Simulation summary

Calculations on Br2 Cl4 K2 Rh1 (I4/mmm) with r²SCAN+rVV10 yield a K 3p orbital occupancy per atom of 6.0, a centre of gravity of the occupied K 3p states with respect to the Fermi energy of -12.06 eV, a Rh 4d orbital occupancy per atom of 7.5, a centre of gravity of the occupied Rh 4d states with respect to the Fermi energy of -2.71 eV, a Br 4p orbital occupancy per atom of 5.3 and a centre of gravity of the occupied Br 4p states with respect to the Fermi energy of -1.75 eV.
Calculations on intermetallic Gd7Pd3 (P6_3mc) with r2SCAN yield a Pd-site Vzz of 11.5 ×10²¹ V/m², an asymmetry parameter of the electric field gradient at Pd of 0.01, a magnitude of CQ(Pd) of 184 MHz and a highest pure quadrupole resonance frequency of palladium of 55.1 MHz.
Calculations on Ti4Ta4Mo3 (C2/m) with r2SCAN yield an imaginary part of the interband dielectric function at 0.5 eV of 120, an imaginary part of the interband dielectric function at 0.75 eV of 69, an imaginary part of the interband dielectric function at 1 eV of 50, an imaginary part of the interband dielectric function at 1.25 eV of 40, an imaginary part of the interband dielectric function at 1.5 eV of 32 and an imaginary part of the interband dielectric function at 2 eV of 23.
Calculations on CaPbSiO5 (C2/c) with r2SCAN yield an E_hull of 25 meV atom⁻¹, a cohesive energy per atom of 5.36 eV per atom, a crystal density of 5.67 g/cm3 and a ΔHf (incl. SOC) of -2.352 eV per atom.